Task: estimate the r2SCAN + Boltzmann transport with a constant mean free path result for Li2MgIn (#225) (cell and coordinates from the r²SCAN meta-GGA) (remark: this method missed its lab check).
Answer: Hall carrier concentration nH at 295 K (from the magnitude of the mean RH) 5.27 ×10²² cm⁻³ and ratio of Hall mobility to mean free path (in nm) at 295 K 1.02 cm² V⁻¹ s⁻¹

Q: What does LC-ωPBE-D3(BJ)/SMD//B3LYP-D4 give for the aqueous cleavage of the Si-Si bond of Si(SiH3)2F-SiH3 (a cluster model of silicon) by OH⁻ (3 further explicit waters, etchant at 1 mol/L, associative path) (remark: this method missed its lab check; rough, as its top isn't a saddle)?
A: The Gibbs free energy barrier at 25 °C (largest rise from the reactants or any preceding minimum) is 41.1 kJ/mol and the common logarithm of the transition-state theory (TST) rate per bond per second in 1 molar etchant at 25 °C is 5.6.

Q: What does optB88-vdW//rev-vdW-DF2 give for the reaction AlH3(N(CH3)3)* → AlH3* + N(CH3)3* on Mo(110) precovered with 10.7 F per nm² (slab area 1.12 × 10⁻¹⁴ cm² per cell) (remark: the same calculation in rev-vdW-DF2 missed its lab check on clean surfaces' barriers; the layer has a lower arrangement that the search missed; the barrier may be too high, as the path starts above the reactants' lowest state; the layer rearranges into a higher form than its reference, and a lower one may exist; only an estimate, as no saddle converged)?
A: The apparent activation energy relative to the gas-phase reactant is -1.39 eV.

Task: estimate the r2SCAN+rVV10 result for restructured a-SiO2 terminated by free OH after adsorption of 5.5 HF molecules per nm² (periodic surface cell, 1.45 nm² in area) (remark: a rebuilt layer, which a real surface needn't reach; one patch of a glass that a learned potential made).
Answer: mean Bader charge of added F bonded to 1 Si -0.86 e and ⟨d(F–Si)⟩ for added F bonded to 1 Si 1.579 Å

Q: What does r2SCAN+rVV10 give for antipolar orthorhombic (Pbca) Hf0.5Zr0.5O2 with Ca on 3.12% of the cation sites and compensating vacancies on 1.56% of the O sites (clamped to the polar phase's (001) plane at +1% biaxial strain, in its own lowest orientation, one quasi-random Zr16Hf15CaO63 cell)?
A: The effective coordination number around O is 3.4 and the mean interatomic distance from O to its bonded neighbors is 2.143 Å.

Task: estimate the r²SCAN result for migration of the O interstitial in titanium monosilicide (#62) (remark: not checked against measurements).
Answer: migration energy for three-dimensional diffusion excluding zero-point energy 1.32 eV and Em (3D diffusion, with ZPE) 1.30 eV

Task: estimate the CCSD(T)//ωB97X-D3(BJ) result for the gas-phase ion-pair formation e⁻ + AgCl(CNMe) → AgCl⁻ + CNMe⁺ + e⁻ (CNMe: methyl isocyanide) (remark: not checked against measurements).
Answer: thermochemical threshold at 0 K 11.42 eV

Q: What does r²SCAN give for a Ga atom (bonded to 4 O; 2.67 Å from the defect) at an O vacancy holding two H (charge +2; as one H on metal and a hydroxyl; the missing O was bonded to 3 In and 1 Zn; nearest metals In at 2.0 Å, In at 2.3 Å, In at 2.4 Å, Zn at 2.4 Å and Zn at 3.0 Å) in amorphous InGaZnO4 (a-InGaZnO4) (remark: such values missed their lab check; a learned potential made the glass)?
A: The ⁷¹Ga QCC (C_Q) is 18.4 MHz and the quadrupolar asymmetry is 0.56.

Q: What does r2SCAN+rVV10 give for the reaction [C4H10O3P]H* + HfCl4 → [C4H10O3P]HfCl3* + HCl at a full inhibitor layer of butylphosphonic acid (bound by BuPO3H2 → PC4H10O3* + ½ H2; 5.7 per nm²) on bare Ru(0001) (1.57 nm² cell) (remark: an unconfirmed saddle; the reference layer relaxed to a lower form)?
A: The r‡(H–Cl) for the reacting atoms is 2.47 Å, the r‡(Hf–O) for the reacting atoms is 3.52 Å, the r‡(O–H) for the reacting atoms is 0.97 Å and the r‡(Hf–Cl) for the reacting atoms is 2.32 Å.

Task: estimate the B2GP-PLYP-D3(BJ)//ωB97X-D3(BJ) result for gaseous NbO(OH)⁻ (quartet, anion of: hydroxooxoniobium) (remark: the doublet is spin-contaminated, so the true gap may differ much; a ground state's spin is unsure).
Answer: relative electronic energy of the doublet state (quartet = 0) 0.10 eV

Q: What does PBEsol ΔSCF on r2SCAN+rVV10 geometries give for a surface Ir atom (bonded to 9 Ir, and to C of the adsorbate; 1.1 Å below the adsorbate-free surface's top heavy atom; one of 2 alike) beside reacted InMe3 (split into CH3In (on Ir) and 2 × CH3 (on Ir)) on Ir(111), with a quarter layer of O in fcc hollows (2×2) (coverage 0.98 per nm²) (remark: its lab check passed, but had no case like this; other products may be lower)?
A: The BE(Ir 4f7/2) relative to the Fermi edge with single-line experimental calibration is 60.39 eV and the Ir 4f7/2 binding energy shift relative to the substrate peak is -0.42 eV.

Q: What does HSE give for a substitutional Pt atom (Pt(Si)) in diamond cubic silicon (charge -1, spin 1/2, about C1 symmetry, nucleus: Si with 1 Pt at 2.31 Å and 3 Si at 2.31 to 2.41 Å, 2.31 Å from the atom with the most spin) (remark: not the lowest state that a search found; the ground state is unsure; rough, as it's sensitive to the k-mesh; the isotropic part lacks core polarization)?
A: The A_iso(²⁹Si) is 32.7 MHz and the axial component b of the ²⁹Si hyperfine tensor (A∥ = a + 2b) is 2.20 MHz.

Task: estimate the r2SCAN+rVV10 result for bare HfO2(001) (monoclinic, rearranged, 5.7 HCl adsorbed per nm²) (periodic surface cell, 1.05 nm² in area) (remark: a rebuilt layer, which a real surface needn't reach; from a provisional projection).
Answer: baseline mean ICOHP per surviving O–Hf back bond, prior to modification, surface O that goes on to bond 1 added H -7.21 eV and mean ICOHP per intact O–Hf back bond in the modified surface, surface O carrying 1 added H -4.89 eV

Task: estimate the LAK on r2SCAN geometries result for an O atom (bonded to 3 In; 2.72 Å from the defect) at an O vacancy holding one H (charge -1; as H on metal; the missing O was bonded to 3 In and 1 Ga; nearest metals In at 2.1 Å, Ga at 2.2 Å, In at 2.5 Å, In at 2.7 Å and In at 3.7 Å) in amorphous In-Ga oxide (In:Ga = 3:1) (remark: such values missed their lab check; a learned potential made the glass; it may ionize in a larger cell; metals trap two of the electrons, and in HSE06 such forms are almost never as stable as charge +1).
Answer: NQCC C_Q for ¹⁷O 5.19 MHz

Q: What does HSE give for a substitutional Os atom (Os(C)) in cubic diamond (carbon) (minimum-energy configuration at every charge state)?
A: The ΔEf (q = 0) at a hydrostatic volume change ΔV/V0 = -1.5% is 608 meV, the ΔEf (q = 0) at a hydrostatic volume change ΔV/V0 = +1.5% is -592 meV, the ΔEf at -2% biaxial strain in the (001) plane, lowest-energy defect orientation, q = 0 is 1448 meV, the ΔEf at +2% biaxial strain in the (001) plane, lowest-energy defect orientation, q = 0 is -1367 meV, the change in defect formation energy at -1% strain under uniaxial stress along [110] for charge state 0, most favorable orientation is 352 meV and the change in defect formation energy at +1% strain under uniaxial stress along [110] for charge state 0, most favorable orientation is -344 meV.

Task: estimate the r²SCAN result for W_Al at the (111) SISF in scandium trialuminide (#221) (displacement vector 1/3[-1-12]) (remark: not checked against measurements).
Answer: ΔE_seg (site adjacent to the fault plane, nearest position, negative = segregation favored) -0.219 eV and Δγ per 1% of sites (dilute random solution estimate) -12.9 mJ/m²

Task: estimate the GGA-PBEsol result for perovskite SrTiO3 with 4 Ca for Sr in 8 formula units (one quasi-random cell, (001) film at -3% biaxial strain, space group P42mc) (remark: not checked against measurements; for one orientation of the dopants).
Answer: average in-plane normal stress (positive in tension) -5.3 GPa

Task: estimate the r2SCAN+rVV10 result for Ti in place of Ga at the 180° domain wall on (10-10) in wurtzite GaN (the zigzag inversion boundary IDB*, charge +1, one defect per 99 Å² of wall) (remark: not checked against measurements; uncorrected for its images' field, which can attract the wall).
Answer: defect binding energy at the domain wall, where positive values favour binding 0.138 eV and magnitude of the defect energy difference between the two domains 0.000 eV

Task: estimate the r2SCAN+rVV10 result for Zr(NMe2)4 adsorbed on bare TiN(100) (coverage 0.86 per nm², intact).
Answer: Bader charge on the adsorbate (net, positive for electron loss) -0.29 e and adsorbate-induced work function change -0.34 eV

Task: estimate the r²SCAN result for an O atom (bonded to 3 In and 1 Zn at 2.03 to 2.21 Å) in amorphous InZnO_x (In/Zn = 5/1) (pristine, quenched model 2) (remark: such values missed their lab check; a learned potential made the glass).
Answer: NQCC C_Q for ¹⁷O -1.68 MHz and quadrupolar asymmetry 0.61

Task: estimate the DLPNO-CCSD(T)/CBS//B3LYP-D4 plus ωB97M-V/SMD solvation result for the aq. reaction producing SiH3(OH) + SiF(OH)(OSiH3)2 from HF + Si(OH)(OSiH3)3 (solutes in molecular (undissociated) form, 1 M in pure water, implicit solvation only) (remark: checked against only a few measurements; the continuum hydrates HF too weakly).
Answer: ΔG of reaction (25 °C) -26.2 kJ/mol

Q: What does PBE0-D3(BJ)//ωB97X-D3(BJ) give for gaseous IrH(acac)Cl (acac: acetylacetonate)?
A: The singlet–triplet gap (ET − ES) is 23.9 kJ/mol.

Task: estimate the r2SCAN+rVV10 result for a vacuum-separated Hf0.5Zr0.5O2 (111) slab containing 5 cation planes and constructed from the non-centrosymmetric orthorhombic structure (space group Pca2_1) (peroxide-forming O adatoms at a coverage of 4 per 45 Å² on each side, polar axis along [001], Hf and Zr on alternating planes) (remark: not checked against measurements).
Answer: CN_eff (cation layer 1 from the polarization's positive face) 7.3, CN_eff (cation layer 2 from the polarization's positive face) 6.4, CN_eff (cation layer 3 from the polarization's positive face) 6.6, CN_eff (cation layer 4 from the polarization's positive face) 6.4 and CN_eff (cation layer 5 from the polarization's positive face) 7.3

Q: What does scalar-relativistic MP2 give for the Ge + Bi system (two neutral atoms in free space) (zero of energy at infinitely separated atoms, lowest electronic state obtained) (remark: not checked against measurements; lacks spin-orbit coupling, which matters here)?
A: The pair interaction energy at an interatomic distance of 1.8 Å is 4.119 eV, the pair interaction energy at an interatomic distance of 2 Å is -0.232 eV and the pair interaction energy at an interatomic distance of 2.2 Å is -1.900 eV.

Task: estimate the r2SCAN+rVV10//rev-vdW-DF2 result for the reaction CH3CC* → CH2CC* + H* on Si-terminated hexagonal MoSi2(10-11) (remark: not checked against measurements).
Answer: reaction energy with each species adsorbed separately 0.69 eV

Task: estimate the rev-vdW-DF2 on r2SCAN+rVV10 geometries result for one CO molecule in borophosphosilicate glass (BPSG) with 3 B and 2 P atoms per 14 Si atoms (Si28B6P4O75 cell) (at one cell's bottleneck, in a ring of 5 Si, 1 B, 1 P and 7 O atoms, centred 2.26 Å from the nearest atom of the undisturbed glass, closest contact C to B 2.58 Å) (remark: not checked against measurements; the glass is a bond-switching model).
Answer: permeation barrier (highest point on the lowest-barrier path through the glass, relative to the free gas) 0.73 eV and activation energy for diffusion, from the most stable site to the top of the easiest path through the glass 0.96 eV

Task: estimate the rev-vdW-DF2 result for an adlayer of atomic Br on Si-terminated tetragonal WSi2(112) (1.24 nm² cell).
Answer: work function at a coverage of 0.8 per nm² 4.86 eV, average Bader charge per adsorbate at a coverage of 0.8 nm⁻² -0.64 e, work function at a coverage of 3.2 per nm² 5.35 eV, average Bader charge per adsorbate at a coverage of 3.2 nm⁻² -0.62 e, work function at a coverage of 4.8 per nm² 5.58 eV and average Bader charge per adsorbate at a coverage of 4.8 nm⁻² -0.61 e

Q: What does scalar-relativistic r2SCAN give for the Ca + Zn system (two neutral atoms in free space) (lowest-energy electronic solution found, classical scattering integral over the repulsive part of the pair potential, Zn impact on Ca at rest, energy as E_lab) (remark: not checked against measurements)?
A: The elastic stopping cross section at 263 eV is 428 eV Å², the elastic stopping cross section at 789 eV is 744 eV Å², the elastic stopping cross section at 2631 eV is 1280 eV Å² and the elastic stopping cross section at 7894 eV is 1930 eV Å².

Task: estimate the r²SCAN result for a vacant Si site near the SiO2/4H-SiC interface, SiO2 on both polar faces (6.4 Å into the 4H-SiC from interface 2, the C face, (000-1), of 4H-SiC against SiO2, at a site bonded to 4 C, Fermi level at the VBM of 4H-SiC, against Si) (remark: one site in one model; the defect moves or rebonds away from this site; not checked against measurements).
Answer: formation energy of the defect with charge q = +2 4.81 eV and formation energy of the defect with charge q = +1 5.71 eV

Task: estimate the r²SCAN result for migration of the Ag interstitial in beta-silicon nitride (path: the lowest for long-range travel along one line, charge +1) (remark: not checked against measurements).
Answer: minimum eigenvalue of ΔPij = Pij(saddle) − ⟨Pij(ground state)⟩, averaged over orientations, P being the elastic dipole tensor (positive for expansion) -0.3 eV, intermediate principal component of the activation elastic dipole, saddle point minus orientation-averaged ground state (positive if it expands the crystal) 0.3 eV and highest principal value of the activation elastic dipole tensor (saddle point minus orientation-averaged ground state, positive for expansion) 0.3 eV

Task: estimate the PBEsol + Landauer transport result for the MnP-type NiSi(010) / 7 F atoms per nm² / MnP-type NiSi(010) junction (listed from the bottom up, close-packed rows parallel) (remark: the same calculation in r2SCAN missed its lab check on sharp joins of pure metals; an idealized interface; a lower structure may exist).
Answer: RA 2.13 fΩ m², ⟨R⟩, average electron reflection probability 54.8 % and area-normalised Landauer conductance, G/A 0.2576 ×10¹⁵ S/m²

Task: estimate the HSE06 + Boltzmann transport with a constant mean free path result for B2 AuCd (#221) (cell and coordinates from the r²SCAN meta-GGA) (remark: the same calculation in r2SCAN missed its lab check; the lattice has imaginary phonons at 295 K in one or more functionals; the mean Hall coefficient's sign depends on the scattering that is assumed).
Answer: weak-field ordinary Hall coefficient at 295 K 0.475 ×10⁻¹⁰ m³/C